| Formula | Symmetry | Functional | Result |
|---|---|---|---|
| Rb₂HgSe | Fm-3m, cubic | r2SCAN+rVV10 | shortest Rb–Hg bond length 3.53 angstrom; shortest Rb–Se bond length 3.53 angstrom |
| PaIrSn | F-43m, cubic | r2SCAN meta-GGA | shortest Ir–Sn bond length 2.86 angstrom; shortest Pa–Ir bond length 2.86 angstrom |
| CsEu₂Cl₆ | P-31m, trigonal | r2SCAN+rVV10 | shortest Eu–Cl bond length 2.77 angstrom; shortest Cs–Cl bond length 3.43 angstrom |
| YCu5Zn7 | Imm2 | r2SCAN meta-GGA | shortest Cu–Cu distance 2.44 angstrom; shortest Cu–Zn bond length 2.48 angstrom; shortest Zn–Zn distance 2.59 angstrom; shortest Y–Zn bond length 2.97 angstrom |
| SrRh3C | Pm-3m | r2SCAN meta-GGA | shortest Rh–C bond length 2.10 angstrom; shortest Sr–Rh bond length 2.98 angstrom |
| Ti₃PtBe₈ | R3m, rhombohedral | r2SCAN meta-GGA | shortest Be–Be distance 2.21 angstrom; shortest Pt–Be bond length 2.60 angstrom; shortest Ti–Be bond length 2.60 angstrom |
| RhBi₄Te | C2/c, monoclinic | r2SCAN+rVV10 | shortest Rh–Bi bond length 2.78 angstrom; shortest Bi–Te bond length 3.23 angstrom |
| Hf₂Fe₃Zn | P6₃/mmc, hexagonal | r2SCAN meta-GGA | shortest Fe–Fe distance 2.43 angstrom; shortest Fe–Zn bond length 2.52 angstrom; shortest Hf–Fe bond length 2.91 angstrom |
| C₄H₈BF₄N₅ | P-1, triclinic | r2SCAN+rVV10 | shortest H–N bond length 1.01 angstrom; shortest C–H bond length 1.09 angstrom; shortest C–N bond length 1.30 angstrom; shortest B–F bond length 1.39 angstrom |
| SrFeNb₂N₄ | Cmcm, orthorhombic | r2SCAN meta-GGA | shortest Fe–N bond length 1.89 angstrom; shortest Nb–N bond length 2.01 angstrom; shortest Sr–N bond length 2.49 angstrom |
| La₆PdAu₂ | P2₁/c, monoclinic | r2SCAN meta-GGA | shortest La–Pd bond length 2.88 angstrom; shortest La–Au bond length 3.06 angstrom |
| C1b MnRhSb | - | r2SCAN meta-GGA | shortest Mn–Rh bond length 2.64 angstrom; shortest Rh–Sb bond length 2.64 angstrom |
| La₅Au₄Zn | P4/mmm, tetragonal | r2SCAN meta-GGA | shortest La–Au bond length 3.25 angstrom; shortest La–Zn bond length 3.25 angstrom |
| Ba₂Pt₆GeB | R-3m, rhombohedral | r2SCAN meta-GGA | shortest Pt–B bond length 2.17 angstrom; shortest Pt–Ge bond length 2.57 angstrom; shortest Ba–Pt bond length 3.25 angstrom |
| CuMgPu₂O₈ | Cmmm, orthorhombic | r2SCAN meta-GGA | shortest Pu–O bond length 1.89 angstrom; shortest Cu–O bond length 1.91 angstrom; shortest Mg–O bond length 1.97 angstrom |
| HgNO₂ | P2₁/c, monoclinic | r2SCAN+rVV10 | shortest N–O bond length 1.23 angstrom; shortest Hg–O bond length 2.27 angstrom |
| C18H16N2O2 | Pnc2 | r2SCAN+rVV10 | shortest C–H bond length 1.09 angstrom; shortest C–O bond length 1.23 angstrom; shortest C–C distance 1.38 angstrom; shortest C–N bond length 1.39 angstrom |
| Zr₃Rh₄Cu | Pmmm, orthorhombic | r2SCAN meta-GGA | shortest Zr–Rh bond length 2.63 angstrom; shortest Rh–Cu bond length 2.76 angstrom |
| Ca₃Cu₂Zn₉ | Immm, orthorhombic | r2SCAN meta-GGA | shortest Zn–Zn distance 2.50 angstrom; shortest Cu–Zn bond length 2.52 angstrom; shortest Ca–Zn bond length 2.99 angstrom |
| CaZnBr₄ | Cmcm, orthorhombic | r2SCAN+rVV10 | shortest Zn–Br bond length 2.35 angstrom; shortest Ca–Br bond length 2.85 angstrom |
| Ba₂ScZn₃Sn₄ | P-4m2, tetragonal | r2SCAN meta-GGA | shortest Zn–Sn bond length 2.75 angstrom; shortest Sc–Sn bond length 2.89 angstrom; shortest Ba–Zn bond length 3.64 angstrom |
| La₂NiSn₂ | C2/m, monoclinic | r2SCAN meta-GGA | shortest Ni–Sn bond length 2.59 angstrom; shortest La–Ni bond length 3.08 angstrom; shortest La–Sn bond length 3.16 angstrom |
| Rb₂Sr(TeO₃)₂ | R-3m, rhombohedral | r2SCAN meta-GGA | shortest Te–O bond length 1.86 angstrom; shortest Sr–O bond length 2.52 angstrom; shortest Rb–O bond length 2.93 angstrom |
| Sc4Hf3NbN8 | R-3m | r2SCAN meta-GGA | shortest Hf–N bond length 2.23 angstrom; shortest Nb–N bond length 2.25 angstrom; shortest Sc–N bond length 2.25 angstrom |
| VBr₂ | R-3m, rhombohedral | r2SCAN+U+rVV10 | shortest V–Br bond length 2.65 angstrom |
| Fe3Pd2 | P4/mmm | r2SCAN meta-GGA | shortest Fe–Fe distance 2.49 angstrom; shortest Fe–Pd bond length 2.64 angstrom |
| TlSrMn₂Br₈ | P-3, trigonal | r2SCAN+U+rVV10 | shortest Mn–Br bond length 2.44 angstrom; shortest Sr–Br bond length 3.01 angstrom; shortest Tl–Br bond length 3.86 angstrom |
| Ba₃LaAu₄ | Pm, monoclinic | r2SCAN meta-GGA | shortest Au–Au distance 3.09 angstrom; shortest La–Au bond length 3.15 angstrom; shortest Ba–Au bond length 3.25 angstrom |
| Hf₃NiAl₂N | Fd-3m, cubic | r2SCAN meta-GGA | shortest Hf–N bond length 2.23 angstrom; shortest Ni–Al bond length 2.55 angstrom |
| La₁₁In₉Al₄ | Cmmm, orthorhombic | r2SCAN meta-GGA | shortest In–Al bond length 2.89 angstrom; shortest La–La distance 3.21 angstrom; shortest La–Al bond length 3.22 angstrom; shortest La–In bond length 3.42 angstrom |
| Hf₃Zr₂Sb₂ | C2/m, monoclinic | r2SCAN meta-GGA | shortest Hf–Sb bond length 2.87 angstrom; shortest Zr–Sb bond length 3.02 angstrom |
| ThMgSi₂ | I4₁/amd, tetragonal | r2SCAN meta-GGA | shortest Si–Si distance 2.35 angstrom; shortest Mg–Si bond length 2.77 angstrom; shortest Th–Si bond length 3.08 angstrom |